Calculated properties

Task: estimate the DFT (r2SCAN) result for Hf2GaZn3 (space group R-3m).
Answer: room-temperature resistivity 27.3 μΩ·cm